Computed values

half-Heusler YPdSb [F-43m, #216] was studied in r2SCAN+rVV10, where its density equals 7.50 g/cc, its energy above the lowest-energy combination of other phases equals -107 meV per atom and its cohesive energy E$_{c}$ equals 5.10 eV atom⁻¹.

the Sr-Hg-Pb compound SrHgPb [P6$_{3}$mc, #186] was studied in r²SCAN, where its density equals 8.99 g/cc, its energy above the lowest-energy combination of other phases equals -41 meV per atom, its cohesive energy E$_{c}$ equals 2.28 eV atom⁻¹ and its total DOS at the Fermi energy equals 0.12 per eV per atom.

Experimentally, Ta3Si (PTi3 type, P42/n) has a density of 14.11 g/cm³. Within r²SCAN, Cr3Si-type Ta$_{3}$Si is found to have a density of 14.31 g/cc, an energy above the lowest-energy combination of other phases of 181 meV per atom, a cohesive energy E$_{c}$ of 7.44 eV atom⁻¹ and a total DOS at the Fermi energy of 1.15 per eV per atom.

In the lab, ZnSO4·H2O (C2/c) shows a density of 3.31 g/cm³. Within r²SCAN, gunningite (ZnSO$_{4}$·H$_{2}$O) is found to have a density of 3.36 g/cc, an energy above the lowest-energy combination of other phases of -27 meV per atom and a cohesive energy E$_{c}$ of 4.02 eV atom⁻¹.

Within r²SCAN, KPt$_{3}$Ge$_{2}$ (potassium platinum germanide) [Cmcm, #63] is found to have a density of 10.11 g/cc, an energy above the lowest-energy combination of other phases of 36 meV per atom, a cohesive energy E$_{c}$ of 4.69 eV atom⁻¹ and a total DOS at the Fermi energy of 0.38 per eV per atom.

Na$_{2}$NiO$_{2}$ (sodium nickel oxide) [Cmc2$_{1}$, #36] (no spin) was studied in r2SCAN+rVV10, where its density equals 3.95 g/cc and its cohesive energy E$_{c}$ equals 3.98 eV atom⁻¹.

Within r²SCAN, the Ta-W-Tc compound TaW$_{2}$Tc [I-4, #82] is found to have a density of 16.82 g/cc, an energy above the lowest-energy combination of other phases of 206 meV per atom, a cohesive energy E$_{c}$ of 7.62 eV atom⁻¹ and a total DOS at the Fermi energy of 0.56 per eV per atom.

Within r²SCAN, Cs$_{2}$Li$_{2}$PbO$_{4}$ (cesium lithium lead oxide) [P-1, #2] is found to have a density of 5.15 g/cc, an energy above the lowest-energy combination of other phases of 56 meV per atom and a cohesive energy E$_{c}$ of 3.57 eV atom⁻¹.